Computed values

Q: What does harmonic transition-state theory on rev-vdW-DF2 give for SiH<sub>3</sub>Cl* → SiH<sub>2</sub>Cl* + H* on Cl-precovered, Si-terminated tetragonal WSi<sub>2</sub>(112) (8.0 Cl/nm²) (1.24 nm² cell) (remark: this method missed its lab check on clean surfaces' barriers; the surface itself rearranges; the layer has a lower arrangement that the search missed; the layer rearranges into a higher form than its reference, and a lower one may exist; may include a further rebuilding of the surface)?
A: The log10 of the forward rate constant in s⁻¹ (200 °C) is -2.3, the log10 of the forward rate constant in s⁻¹ (300 °C) is 0.2 and the log10 of the forward rate constant in s⁻¹ (400 °C) is 1.9.

Q: What does harmonic transition-state theory on rev-vdW-DF2 give for the reaction HfH(NH2)(Cp)* → HfH(Cp)* + NH2* on Hf/N-terminated HfN(100) (remark: this method missed its lab check on barriers)?
A: The log10 of the forward rate constant in s⁻¹ (200 °C) is -0.7, the log10 of the forward rate constant in s⁻¹ (300 °C) is 1.6, the log10 of the forward rate constant in s⁻¹ (400 °C) is 3.3 and the log10 of the backward rate constant in s⁻¹ (300 °C, per site at unit coverages) is 10.3.

Task: estimate the harmonic transition-state theory on RPBE//rev-vdW-DF2 result for the reaction SiH2N(CH3)2* → N(CH3)2* + SiH2* on Ni/Si-terminated NiSi(010) (axes b < a < c).
Answer: log10 of the forward rate constant in s⁻¹ (200 °C) 11.3, log10 of the forward rate constant in s⁻¹ (300 °C) 11.6, log10 of the forward rate constant in s⁻¹ (400 °C) 11.8 and log10 of the backward rate constant in s⁻¹ (300 °C, per site at unit coverages) 10.0

Task: estimate the harmonic transition-state theory on r2SCAN+rVV10//rev-vdW-DF2 result for the reaction SiHCl3* → SiCl3* + H* on Si-terminated ZrSi2(021) (axes c < a < b) (remark: the same calculation in rev-vdW-DF2 missed its lab check on barriers).
Answer: log10 of the forward rate constant in s⁻¹ (200 °C) 10.1, log10 of the forward rate constant in s⁻¹ (300 °C) 10.4, log10 of the forward rate constant in s⁻¹ (400 °C) 10.6, log10 of the backward rate constant in s⁻¹ (300 °C, per site at unit coverages) -1.8 and log10 of the reaction probability per collision from the gas (300 °C) -2.4

Q: What does harmonic transition-state theory on RPBE//rev-vdW-DF2 give for the reaction Ni(tmeda)Cl2* → Ni(tmeda)Cl* + Cl* on Al/Ni-terminated NiAl(110) precovered with 6.1 Cl per nm² (1.64 nm² cell, tmeda: tetramethylethylenediamine) (remark: the barrier may be too high, as the path starts above the reactants' lowest state; the layer rearranges into a higher form than its reference, and a lower one may exist; the search may have missed a lower arrangement of the layer; no saddle was found on the path; may be too fast, as any rise to the separated fragments isn't counted; may be bound too weakly, as this method favours another spin)?
A: The log10 of the forward rate constant in s⁻¹ (200 °C) is -0.1, the log10 of the forward rate constant in s⁻¹ (300 °C) is 2.4 and the log10 of the forward rate constant in s⁻¹ (400 °C) is 4.1.

Q: What does harmonic transition-state theory on RPBE//rev-vdW-DF2 give for the surface reaction AlH<sub>2</sub>(CH<sub>3</sub>)* → AlH<sub>2</sub>* + CH<sub>3</sub>* on θ-phase CuAl<sub>2</sub>(101) (Al/Cu termination)?
A: The log10 of the forward rate constant in s⁻¹ (200 °C) is 4.9, the log10 of the forward rate constant in s⁻¹ (300 °C) is 6.3, the log10 of the forward rate constant in s⁻¹ (400 °C) is 7.2, the log10 of the backward rate constant in s⁻¹ (300 °C, per site at unit coverages) is 8.5 and the log10 of the reaction probability per collision from the gas (300 °C) is -1.5.

Q: What does harmonic transition-state theory on rev-vdW-DF2 give for AlI<sub>3</sub>* → AlI<sub>2</sub>* + I* on an Al<sub>3</sub>Sc(111) slab (Al/Sc-terminated) with a preadsorbed Cp coverage of 3.0 nm⁻² (2.03 nm² cell) (remark: this method missed its lab check on clean surfaces' barriers; an adsorbed state may be short-lived; may include a further rebuilding of the surface; may be too fast, as any rise to the separated fragments isn't counted)?
A: The log10 of the forward rate constant in s⁻¹ (200 °C) is 7.3, the log10 of the forward rate constant in s⁻¹ (300 °C) is 8.3 and the log10 of the forward rate constant in s⁻¹ (400 °C) is 8.9.

Task: estimate the harmonic transition-state theory on optB88-vdW//rev-vdW-DF2 result for the reaction H2* + Cl* → HCl* + H* on Al-terminated Al3Ti(110) precovered with 11.4 Cl per nm² (1.4 nm² cell) (remark: the same calculation in rev-vdW-DF2 missed its lab check on clean surfaces' barriers; the surface itself rearranges; an adsorbed state may be short-lived; the layer rearranges into a lower form than its reference; the layer has a lower arrangement that the search missed; the barrier may be far too high, as the path may not begin at the reactant's lowest pose; the layer rearranges into a higher form than its reference, and a lower one may exist; may include a further rebuilding of the surface; a lower path, on which other bonds change too, may exist; a lower path may have been missed).
Answer: log10 of the forward rate constant in s⁻¹ (200 °C, per site at unit coverages) -21.0, log10 of the forward rate constant in s⁻¹ (300 °C, per site at unit coverages) -15.7 and log10 of the forward rate constant in s⁻¹ (400 °C, per site at unit coverages) -12.1

Q: What does harmonic transition-state theory on r2SCAN+rVV10//rev-vdW-DF2 give for CH<sub>3</sub>CHCC* dissociation to CH<sub>3</sub>CCC* + H* on the CoSi<sub>2</sub>(110) surface exposing both Co and Si (remark: the same calculation in rev-vdW-DF2 missed its lab check on barriers)?
A: The log10 of the forward rate constant in s⁻¹ (200 °C) is 8.3, the log10 of the forward rate constant in s⁻¹ (300 °C) is 9.2, the log10 of the forward rate constant in s⁻¹ (400 °C) is 9.8 and the log10 of the backward rate constant in s⁻¹ (300 °C, per site at unit coverages) is 5.7.

Task: estimate the harmonic transition-state theory on optB88-vdW//rev-vdW-DF2 result for (CH3)2NNH2* → CH3N(CH2)NH2* + H* on EtCp-precovered Ir(111) (1.9 EtCp/nm²) (cell cross-section 1.61 nm^2) (remark: the same calculation in rev-vdW-DF2 missed its lab check on clean surfaces' barriers; may be too fast, as any rise to the separated fragments isn't counted).
Answer: log10 of the forward rate constant in s⁻¹ (200 °C) 5.0, log10 of the forward rate constant in s⁻¹ (300 °C) 6.4 and log10 of the forward rate constant in s⁻¹ (400 °C) 7.3

Task: estimate the harmonic transition-state theory on optB88-vdW//rev-vdW-DF2 result for the loss of one Cl atom from adsorbed MoOCl<sub>4</sub> to the Mo(321) surface, leaving MoOCl<sub>3</sub>* and Cl*, at a CO precoverage of 7.2 per nm² (1.11 nm² cell) (remark: the same calculation in rev-vdW-DF2 missed its lab check on clean surfaces' barriers; the layer rearranges into a higher form than its reference, and a lower one may exist; it may split as it lands; may be too fast, as any rise to the separated fragments isn't counted).
Answer: log10 of the forward rate constant in s⁻¹ (200 °C) 8.9, log10 of the forward rate constant in s⁻¹ (300 °C) 9.6 and log10 of the forward rate constant in s⁻¹ (400 °C) 10.1

Task: estimate the harmonic transition-state theory on r2SCAN+rVV10//rev-vdW-DF2 result for SiH<sub>2</sub>I<sub>2</sub>* dissociating to SiHI<sub>2</sub>* and H* on δ-Ni<sub>2</sub>Si(100) (b < a < c), Ni-terminated and precovered with 22.9 Ni/nm² (1.05 nm² cell) (remark: the same calculation in rev-vdW-DF2 missed its lab check on clean surfaces' barriers; may include the slab's own magnetism; it may split as it lands; the saddle is mainly another motion than the bond's breaking; further bonds break past the saddle).
Answer: log10 of the forward rate constant in s⁻¹ (200 °C) 11.5, log10 of the forward rate constant in s⁻¹ (300 °C) 11.6 and log10 of the forward rate constant in s⁻¹ (400 °C) 11.8